## TiTaCSi (R3m, No. 160)
MACE-MPA-0 (machine-learned potential) results
Voigt–Reuss–Hill shear modulus: 60.46 GPa
Hill Young's modulus EH: 161.7 GPa
elastic stiffness constant C11: 291.0 GPa
elastic stiffness constant C12: 137.0 GPa
elastic stiffness constant C13: 121.0 GPa
elastic stiffness constant C33: 190.9 GPa

## KCdBi (P4/nmm, No. 129)
DFT (PBEsol) results
Voigt–Reuss–Hill shear modulus: 10.73 GPa
Hill Young's modulus EH: 27.70 GPa
elastic stiffness constant C11: 44.37 GPa
elastic stiffness constant C12: 13.93 GPa
elastic stiffness constant C13: 13.11 GPa
elastic stiffness constant C33: 32.00 GPa

## InGaAlSb3 (P3m1)
PET-MAD-S 1.6 (machine-learned potential) results
Voigt–Reuss–Hill shear modulus: 25.51 GPa
Hill Young's modulus EH: 64.82 GPa
elastic stiffness constant C11: 84.41 GPa
elastic stiffness constant C12: 32.01 GPa
elastic stiffness constant C13: 23.01 GPa
elastic stiffness constant C33: 98.91 GPa

## LaMnAg2 (P4/mmm, No. 123)
PET-OMat-S (machine-learned potential) results
Voigt–Reuss–Hill shear modulus: 20.60 GPa
Hill Young's modulus EH: 55.39 GPa
elastic stiffness constant C11: 64.50 GPa
elastic stiffness constant C12: 51.20 GPa
elastic stiffness constant C13: 55.22 GPa
elastic stiffness constant C33: 95.25 GPa

## Ba2PbSn3O9 (P4/mmm)
SevenNet-0 (machine-learned potential) results
Voigt–Reuss–Hill shear modulus: 78.87 GPa
Hill Young's modulus EH: 199.2 GPa
elastic stiffness constant C11: 250.8 GPa
elastic stiffness constant C12: 86.20 GPa
elastic stiffness constant C13: 83.42 GPa
elastic stiffness constant C33: 251.7 GPa

## YAlO3 (R32)
SevenNet-0 (machine-learned potential) results
Voigt–Reuss–Hill shear modulus: 73.52 GPa
Hill Young's modulus EH: 192.2 GPa
elastic stiffness constant C11: 291.4 GPa
elastic stiffness constant C12: 134.4 GPa
elastic stiffness constant C13: 111.6 GPa
elastic stiffness constant C33: 219.5 GPa

## Sn3Si2GeSe12 (P1, No. 1)
SevenNet-0 (machine-learned potential) results
Voigt–Reuss–Hill shear modulus: 8.10 GPa
Hill Young's modulus EH: 21.14 GPa
polycrystalline Poisson's ratio ν (Hill average): 0.305
longitudinal sound velocity vl (polycrystalline): 2.564 km s⁻¹
transverse elastic wave velocity in the polycrystal: 1.358 km s⁻¹
Debye temperature from elastic wave velocities: 145.3 K

## TiMoN (I-4m2)
PET-OMAD-S (machine-learned potential) results
Voigt–Reuss–Hill shear modulus: 104.3 GPa
Hill Young's modulus EH: 270.2 GPa
elastic stiffness constant C11: 428.9 GPa
elastic stiffness constant C12: 129.0 GPa
elastic stiffness constant C13: 165.8 GPa
elastic stiffness constant C33: 249.8 GPa

## TiTaNbC3 (P3m1, No. 156)
MACE-MPA-0 (machine-learned potential) results
Voigt–Reuss–Hill shear modulus: 203.8 GPa
Hill Young's modulus EH: 504.0 GPa
elastic stiffness constant C11: 575.3 GPa
elastic stiffness constant C12: 173.0 GPa
elastic stiffness constant C13: 204.4 GPa
elastic stiffness constant C33: 552.9 GPa

## B20 ruthenium monosilicide
DFT (PBEsol) results
Voigt–Reuss–Hill shear modulus: 110.6 GPa
Hill Young's modulus EH: 285.9 GPa
elastic stiffness constant C11: 329.2 GPa
elastic stiffness constant C12: 180.1 GPa
elastic stiffness constant C44: 144.1 GPa

## TiCrAlC (P63mc, No. 186)
PET-OMat-S (machine-learned potential) results
Voigt–Reuss–Hill shear modulus: 108.6 GPa
Hill Young's modulus EH: 259.1 GPa
elastic stiffness constant C11: 274.9 GPa
elastic stiffness constant C12: 55.96 GPa
elastic stiffness constant C13: 85.65 GPa
elastic stiffness constant C33: 262.2 GPa

## RuNi3CuAl5 (P4mm, No. 99)
SevenNet-0 (machine-learned potential) results
Voigt–Reuss–Hill shear modulus: 31.31 GPa
Hill Young's modulus EH: 87.81 GPa
elastic stiffness constant C11: 174.9 GPa
elastic stiffness constant C12: 139.2 GPa
elastic stiffness constant C13: 138.2 GPa
elastic stiffness constant C33: 167.2 GPa

## CsCd4P3 (R-3m)
DFT-LDA results
Voigt–Reuss–Hill shear modulus: 26.47 GPa
Hill Young's modulus EH: 68.73 GPa
elastic stiffness constant C11: 99.36 GPa
elastic stiffness constant C12: 49.00 GPa
elastic stiffness constant C13: 33.85 GPa
elastic stiffness constant C33: 84.60 GPa

## TaNb5AsP5 (Cm, No. 8)
PET-MAD-S 1.6 (machine-learned potential) results
Voigt–Reuss–Hill shear modulus: 98.37 GPa
Hill Young's modulus EH: 246.9 GPa
polycrystalline Poisson's ratio ν (Hill average): 0.255
longitudinal sound velocity vl (polycrystalline): 6.324 km s⁻¹
transverse elastic wave velocity in the polycrystal: 3.627 km s⁻¹
Debye temperature from elastic wave velocities: 474.1 K

## MnFe2Pd4Pt5 (Pmm2, No. 25)
SevenNet-l3i5 (machine-learned potential) results
Voigt–Reuss–Hill shear modulus: 80.29 GPa
Hill Young's modulus EH: 213.9 GPa
polycrystalline Poisson's ratio ν (Hill average): 0.332
longitudinal sound velocity vl (polycrystalline): 4.679 km s⁻¹
transverse elastic wave velocity in the polycrystal: 2.347 km s⁻¹
Debye temperature from elastic wave velocities: 318.6 K

## double perovskite Ba2CaTeO6
DFT (PBEsol) results
Voigt–Reuss–Hill shear modulus: 70.22 GPa
Hill Young's modulus EH: 175.3 GPa
elastic stiffness constant C11: 228.4 GPa
elastic stiffness constant C12: 59.79 GPa
elastic stiffness constant C44: 62.14 GPa

## GaAlPBi (Ima2, No. 46)
PET-OMat-S (machine-learned potential) results
Voigt–Reuss–Hill shear modulus: 28.17 GPa
Hill Young's modulus EH: 71.38 GPa
maximum phonon frequency at Γ (simulation cell): 407.0 cm⁻¹
ΔE relative to the Pmm2 configuration: 13.93 meV atom⁻¹
polycrystalline Poisson's ratio ν (Hill average): 0.267
longitudinal sound velocity vl (polycrystalline): 4.114 km s⁻¹

## CuAu-ordered InGaSb2
DFT (PBEsol) results
remark: doubtful: the run may have ended in a false, metastable or unconverged electronic or spin state
Voigt–Reuss–Hill shear modulus: 22.59 GPa
Hill Young's modulus EH: 58.35 GPa
elastic stiffness constant C11: 76.87 GPa
elastic stiffness constant C12: 27.33 GPa
polycrystalline Poisson's ratio ν (Hill average): 0.292
Vickers hardness HV from an empirical formula: 3.411 GPa

## TiIrNi2Si4 (Pm, No. 6)
SevenNet-l3i5 (machine-learned potential) results
Voigt–Reuss–Hill shear modulus: 50.20 GPa
Hill Young's modulus EH: 135.8 GPa
polycrystalline Poisson's ratio ν (Hill average): 0.352
longitudinal sound velocity vl (polycrystalline): 5.399 km s⁻¹
transverse elastic wave velocity in the polycrystal: 2.580 km s⁻¹
Debye temperature from elastic wave velocities: 368.1 K

## B20 CoGe (P213)
SevenNet-0 (machine-learned potential) results
Voigt–Reuss–Hill shear modulus: 43.83 GPa
Hill Young's modulus EH: 120.7 GPa
elastic stiffness constant C11: 203.0 GPa
elastic stiffness constant C12: 143.2 GPa
elastic stiffness constant C44: 56.61 GPa

## TiMoS4 (P-6m2)
GFN1-xTB (tight binding) results
remark: doubtful: it relaxed to a cell whose proportions differ from the given one's by over 8%
Voigt–Reuss–Hill shear modulus: 18.57 GPa
Hill Young's modulus EH: 50.01 GPa
elastic stiffness constant C11: 138.9 GPa
elastic stiffness constant C12: 49.67 GPa
elastic stiffness constant C13: 15.28 GPa

## Zr5C2N3 (R-3m, No. 166)
PET-MAD-S 1.6 (machine-learned potential) results
Voigt–Reuss–Hill shear modulus: 152.8 GPa
Hill Young's modulus EH: 371.0 GPa
elastic stiffness constant C11: 413.9 GPa
elastic stiffness constant C12: 109.4 GPa
elastic stiffness constant C13: 128.3 GPa
elastic stiffness constant C33: 385.6 GPa

## YSc2InN4 (R-3m, No. 166)
MACE-MPA-0 (machine-learned potential) results
Voigt–Reuss–Hill shear modulus: 106.6 GPa
Hill Young's modulus EH: 265.9 GPa
elastic stiffness constant C11: 354.9 GPa
elastic stiffness constant C12: 111.2 GPa
elastic stiffness constant C13: 90.08 GPa
elastic stiffness constant C33: 293.1 GPa

## HfTiN2 (P4/mmm), on the lattice of HfZrN2
PET-MAD-S 1.6 (machine-learned potential) results
Voigt–Reuss–Hill shear modulus: 115.5 GPa
Hill Young's modulus EH: 280.8 GPa
elastic stiffness constant C11: 314.7 GPa
elastic stiffness constant C12: 102.0 GPa
elastic stiffness constant C13: 73.71 GPa
elastic stiffness constant C33: 354.0 GPa